DFT results

## amorphous indium zinc oxide with an atomic In:Zn ratio of 1:1, Zn atom (bonded to 5 O and 1 H; to 5 O without the defect; 2.13 Å from the defect) at interstitial H (charge -1; as H on metal; nearest metals Zn at 1.7 Å, Zn at 1.7 Å, Zn at 2.1 Å, In at 3.4 Å and Zn at 3.5 Å)
r2SCAN results
remark: such values missed their lab check; a learned potential made the glass; usually not the lowest form at this charge; includes a lasting rearrangement of the glass
quadrupole coupling C_Q of ⁶⁷Zn: 27.5 MHz
field-gradient asymmetry η: 0.40

## amorphous indium gallium zinc oxide with an atomic ratio of In:Ga:Zn = 2:1:1, O atom (bonded to 3 In and 1 Zn; 3.01 Å from the defect) at interstitial H (charge -1; as H on metal; nearest metals In at 1.8 Å, In at 1.9 Å, Zn at 2.7 Å, Zn at 3.0 Å and In at 3.2 Å)
HSE06 on r²SCAN geometries results
remark: such values missed their lab check; a learned potential made the glass; usually not the lowest form at this charge
quadrupole coupling C_Q of ¹⁷O: -2.76 MHz

## H-terminated Ge(100)-(2×1) (one H per dimer atom), band of the symmetric C-H stretch of CH3 bonded to C (3 modes per cell) at the reacting site after the step Ge-H* + Hf(NEtMe)4 → Ge-Hf(NEtMe)3* + HNEtMe, 1.3 nm² cell
r²SCAN+rVV10 results
remark: not checked against measurements; the product may have lower forms
infrared intensity (per cell, field normal to the surface): 50 km/mol

## non-crystalline InGaZnO4 formed by cooling at 3 kelvin per picosecond, O atom (bonded to 1 Ga and 3 Zn; 3.31 Å from the defect) at an O vacancy with one H 2.4 Å away (charge -1; as H on metal; the missing O was bonded to 2 Ga and 1 Zn; the metals nearest to the vacant site are Zn at 1.4 Å, Ga at 1.4 Å, Ga at 2.0 Å, Zn at 3.4 Å and Zn at 3.7 Å)
HSE06 on r²SCAN geometries results
remark: such values missed their lab check; a learned potential made the glass; it may ionize in a larger cell; metals trap two of the electrons, and in HSE06 such forms are almost never as stable as charge +1
quadrupole coupling C_Q of ¹⁷O: -2.86 MHz

## t-phase HfO2 (P42/nmc) with 6.25% Li (cation-site basis) and 4.69% compensating O vacancies (O-site basis), stress-free, one quasi-random Hf30Li2O61 cell
r²SCAN+rVV10 results
remark: not checked against measurements; the tetragonal cell is distorted, and is tetragonal only on average
calculated band gap (counting any defect levels): 4.69 eV

## amorphous indium gallium zinc oxide with an atomic ratio of In:Ga:Zn = 1:3:6, O atom (bonded to 1 In, 1 Ga and 2 Zn; 2.64 Å from the defect) at an O vacancy holding two H (charge 0; as two H on metals; the missing O was bonded to 3 In and 1 Zn; nearest metals Zn at 2.3 Å, In at 2.3 Å, In at 2.4 Å, In at 2.5 Å and In at 3.0 Å)
HSE06 on r²SCAN geometries results
remark: such values missed their lab check; a learned potential made the glass
quadrupole coupling C_Q of ¹⁷O: -1.34 MHz

## Ru in P63/mmc, cleavage through a sheet of Pt on Ru sites in the (0001) plane, 3.95 Pt per nm² or 1 per 4 primitive cells of the plane, neutral cell, cut between atomic planes 2.13 Å apart
r2SCAN results
traction (at a rigid opening of 2.2 Å): 6.45 GPa

## wurtzite GaN in P63mc, Mg on Ga's site next to a vacancy of N, net spin 0 μB at charge +2 and 1 μB at charge +1
r²SCAN + one-dimensional multiphonon theory with HSE06 coupling results
remark: one charge is never the lowest (negative U); from an extrapolated curve; other routes probably dominate; such values missed their lab check badly, and real capture can be far faster
direct multiphonon capture cross-section at 300 K (electron capture at charge +2): 3.9e-17 cm²

## adsorbed SiH2Cl2 on a hydroxylated α-Al2O3(1-102) slab with 4.1 terminal OH and 4.1 bridging OH per square nanometre, coverage 0.82 per nm², reacted: split into SiH2Cl (on O) and Cl (on Al), 1 Si-Cl bond opened
rev-vdW-DF2//r²SCAN+rVV10 results
remark: not checked against measurements; other products may be lower
reactive adsorption energy from the gas (negative if exothermic): -1.55 eV

## the gas-phase dissociation Mo(acac)3⁺ → Mo(acac)2⁺ + acac, acac: acetylacetonato
ωB97M-V//ωB97X-D3(BJ) results
remark: not checked against measurements
dissociation energy at 0 K: 4.25 eV

## wurtzite-phase Al0.67Sc0.33N(0001) layer between two molybdenum (110) contacts held at the same potential, 8 cation planes thick, ordered alloy with zigzag chains of the rarer cation, bcc Mo strained to fit the film, abrupt single-domain model, with 1/3 N added for each outermost cation at its top interface, polarized toward the top interface
r²SCAN+rVV10 results
remark: not checked against measurements
shift of the top interface's electron barrier from the stoichiometric interface's: 0.15 eV

## GaSb (space group F-43m) doped with 5.5×10²⁰ cm⁻³ Ge occupying 3.12% of the Sb sublattice, periodic array of neutral dopants, at the undoped r2SCAN+rVV10 lattice, no spin-orbit coupling
LAK on r²SCAN geometries results
remark: not checked against measurements
calculated band gap of the undoped host: 0.762 eV